Simulation summary

With r2SCAN meta-GGA, we obtain for a dilute solid solution of aluminum in Sc3CoGa5 (space group P-62m) (remark: it replaces Ga) an enthalpy of dissolution per solute atom at saturation of -0.14 eV and a ΔV on adding the solute of 0.7 Å³ per solute atom.

Calculations on a dilute solid solution of tellurium in rock-salt titanium carbide with r2SCAN meta-GGA (remark: it replaces C) yield an enthalpy of dissolution per solute atom at saturation of 5.64 eV, a ΔV on adding the solute of 21.2 Å³ per solute atom and a vacancy–solute binding energy at the most strongly binding neighbor site of 0.14 eV.

With r2SCAN meta-GGA, we obtain for a dilute solid solution of zirconium in Hf2TiN2 (space group C2/m) (remark: it replaces Hf) an enthalpy of dissolution per solute atom at saturation of -0.07 eV and a ΔV on adding the solute of 1.2 Å³ per solute atom.

Calculations on a dilute P solute in Fe2CoGe (space group F-43m) with r2SCAN meta-GGA (remark: it replaces Ge) yield an enthalpy of dissolution per solute atom at saturation of 0.36 eV and a ΔV on adding the solute of -4.2 Å³ per solute atom.

Calculations on a dilute Hf solute on Zr's site in AlB2-type ZrB2 (space group P6/mmm) with r2SCAN meta-GGA yield an enthalpy of dissolution per solute atom at saturation of 0.01 eV and a ΔV on adding the solute of -1.2 Å³ per solute atom.

With r2SCAN meta-GGA, we obtain for a dilute Sn solute in Cu3SbSe4 (space group I-42m) (remark: it replaces Sb) an enthalpy of dissolution per solute atom at saturation of -0.07 eV and a ΔV on adding the solute of -3.3 Å³ per solute atom.

With r2SCAN meta-GGA, we obtain for a dilute Si solute in LiYbSb (space group Pnma) (remark: it replaces Sb) an enthalpy of dissolution per solute atom at saturation of -0.22 eV and a ΔV on adding the solute of -8.8 Å³ per solute atom.

Calculations on a dilute solid solution of tantalum in ordered Hf0.5Ti0.5N (space group P4/mmm) with r2SCAN meta-GGA (remark: it replaces Hf) yield an enthalpy of dissolution per solute atom at saturation of 0.35 eV and a ΔV on adding the solute of -2.4 Å³ per solute atom.

With r2SCAN meta-GGA, we obtain for a dilute solid solution of scandium in Y3Rh (space group Pnma) (remark: it replaces Y) an enthalpy of dissolution per solute atom at saturation of 0.16 eV and a ΔV on adding the solute of -6.4 Å³ per solute atom.

With r2SCAN meta-GGA, we obtain for a dilute solid solution of copper in ScAg2Al (space group Fm-3m) (remark: it replaces Ag) an enthalpy of dissolution per solute atom at saturation of 0.17 eV and a ΔV on adding the solute of -5.7 Å³ per solute atom.

With r2SCAN meta-GGA, we obtain for a dilute solid solution of silver in L10 platinum manganese (remark: it replaces Mn) an enthalpy of dissolution per solute atom at saturation of 0.08 eV and a ΔV on adding the solute of 3.1 Å³ per solute atom.

Calculations on a dilute B solute on C's site in Mo2C (space group Pbcn) with r2SCAN meta-GGA yield an enthalpy of dissolution per solute atom at saturation of 0.52 eV and a ΔV on adding the solute of 1.6 Å³ per solute atom.

Calculations on a dilute solid solution of silicon in YbPdIn2 (space group Cmcm) with r2SCAN meta-GGA (remark: it replaces In) yield an enthalpy of dissolution per solute atom at saturation of 0.64 eV and a ΔV on adding the solute of -9.4 Å³ per solute atom.

With r2SCAN meta-GGA, we obtain for a dilute Y solute on Mn's site in MnB4 (space group Pnnm) an enthalpy of dissolution per solute atom at saturation of 10.08 eV and a ΔV on adding the solute of 16.5 Å³ per solute atom.

With r2SCAN meta-GGA, we obtain for a dilute solid solution of copper in Nb3Cr3N (space group Fd-3m) (remark: it replaces Cr) an enthalpy of dissolution per solute atom at saturation of 0.25 eV and a ΔV on adding the solute of -0.1 Å³ per solute atom.

Calculations on a dilute solid solution of tin in Ti8CN7 (space group Fm-3m) with r2SCAN meta-GGA (remark: it replaces Ti) yield an enthalpy of dissolution per solute atom at saturation of 4.59 eV and a ΔV on adding the solute of 6.5 Å³ per solute atom.